First-principles data

r²SCAN + a Boltzmann size-effect model predicts that YAu2Si2 (yttrium gold silicide) [I4/mmm] ((100) top surface, current in that plane and perpendicular to [010], single crystal with fully diffuse surfaces) (remark: not checked against measurements; its bulk resistivity comes from a calculation that missed its lab check) has a line resistivity at 295 K (5 nm CD, aspect ratio 1) of 44.9 uOhm cm, a line resistivity at 295 K (10 nm CD, aspect ratio 1) of 31.1 uOhm cm and a line resistivity at 295 K (20 nm CD, aspect ratio 1) of 24.1 uOhm cm.
r²SCAN+rVV10 gives a shorted capacitor of tetragonal (P4mm) PbTiO3 (001) between Ir(001) electrodes (17 cation planes thick, ending in TiO2, fcc Ir strained to fit the film, abrupt single-domain model) (remark: not checked against measurements) a minimum principal strain of the electrode matched to the film (tensile positive) of 0.8 % and a major principal strain imposed on the electrode to fit the film (positive in tension) of 0.8 %.
r²SCAN+rVV10 gives one Sb atom on suspended single-layer 1H-WS2 with two adjacent S2 double vacancies, each an empty column (remark: not checked against measurements) a cross-layer diffusion barrier starting at the landing site of 3.75 eV.
ωB97M-V/SMD//B3LYP-D4 with no outer waters gives the aqueous-phase ligand exchange between [Hf(OH)4(H2O)2] and H4SiO4 yielding [Hf(H3SiO4)(OH)3(H2O)2] + H2O (ligand, in any protonation state: silicate) (remark: not checked against measurements, and ωB97M-V/SMD's mean absolute error on binding constants is 8.1 log units) a log_10 K (25 °C) of 4.2 and a standard reaction Gibbs energy at 25 °C of -23.9 kJ/mol.
r²SCAN+rVV10 predicts that the etch step *TiCl + HCl(g) → *TiCl-Cl + H (on 1 O) (HCl splitting its H-Cl bond; once the site has reacted with 1 HCl) on unmodified anatase TiO2(101) (1.16 nm² cell) (remark: not checked against measurements; a higher saddle may lie on the way; the saddle covers only a later part of the step) has a reaction barrier with respect to the adsorbed reactant of 0.14 eV and a relative energy of the transition state, with the separated reactants as zero of -0.61 eV.
HSE06 (partly with r²SCAN force constants) + T-matrix and Boltzmann transport gives interstitial Li in beta-Ga2O3 [C2/m] (charge +1, no free-carrier scattering, 1e20 defects/cm³) (remark: the same calculation in r2SCAN missed its lab check on dopants that give free carriers; the defect's scattering is probably a little low) an average phonon-defect scattering rate at 1.5 THz due to force-constant changes only of 1.3 ns⁻¹, an average phonon-defect scattering rate at 2 THz due to force-constant changes only of 7.5 ns⁻¹, an average phonon-defect scattering rate at 3 THz due to force-constant changes only of 66 ns⁻¹, an average phonon-defect scattering rate at 4 THz due to force-constant changes only of 60 ns⁻¹ and an average phonon-defect scattering rate at 6 THz due to force-constant changes only of 64 ns⁻¹.
RPBE ΔSCF on r²SCAN+rVV10 geometries gives a C atom (bonded to 3 H and Ga; C-Ga 2.03 Å) of intact adsorbed GaMe3 on 0.25 ML O(hcp)/Ru(0001)-(2×2) (coverage 0.99 per nm²) (remark: not checked against measurements; at best metastable, as a reacted form is lower) a C 1s core-level shift relative to C bonded to 3 H and Ga in gas-phase GaMe3, with the work function of the adsorbate-free surface added of -1.69 eV.
HSE06 ΔSCF on r²SCAN+rVV10 geometries predicts that an O atom (bonded to C, and to Hf of the surface) of intact adsorbed MeCHO on hydroxylated monoclinic HfO2(-111), with 2.3 terminal OH and 2.3 bridging OH per nm² (coverage 0.76 per nm²) (remark: not checked against measurements; a bond of the surface opens) has a core-level O 1s binding-energy shift (relative to O bonded to C in gaseous MeCHO) of -2.80 eV.